Calculated properties

1. InSbSe (Pnma, No. 62): r2SCAN enthalpy of formation -0.47 eV/atom
2. BaIn2O4 (Pnma): r2SCAN+rVV10 enthalpy of formation -2.25 eV/atom
3. Ge2Ir2U (P4/nmm, No. 129): r2SCAN enthalpy of formation -0.65 eV/atom
4. InSb3Te6 (P21/m): r2SCAN+rVV10 enthalpy of formation -0.18 eV/atom
5. ScO2 (C2/m): r2SCAN enthalpy of formation -3.15 eV/atom
6. FeO6Sr2Ta (P2_1/c, No. 14): r2SCAN enthalpy of formation -2.95 eV/atom
7. CuTe2Y (P2/m, No. 10): r2SCAN enthalpy of formation -1.06 eV/atom
8. NbTa (Pm-3m, No. 221): r2SCAN enthalpy of formation 0.00 eV/atom
9. Os5P2Y2 (P4/mmm, No. 123): PBEsol enthalpy of formation -0.27 eV/atom
10. Cl5LaRb2 (Pnma, No. 62): r2SCAN enthalpy of formation -2.56 eV/atom
11. Mg3N2 (Pn-3m, No. 224): r2SCAN enthalpy of formation -0.49 eV/atom; vs experiment: Mg3N2 (cubic, Ia-3): formation enthalpy -461 kJ/mol
12. Al6Fe5Mn (P4/mmm, No. 123): r2SCAN enthalpy of formation -0.26 eV/atom
13. Al2CoZr6 (P-62m, No. 189): r2SCAN enthalpy of formation -0.33 eV/atom
14. BiAl(BO3)2 (R-3): HSEsol enthalpy of formation -2.42 eV/atom
15. Fe2IrGa (F-43m): r2SCAN enthalpy of formation -0.26 eV/atom
16. BeLiP (P4/nmm, No. 129): r2SCAN enthalpy of formation -0.66 eV/atom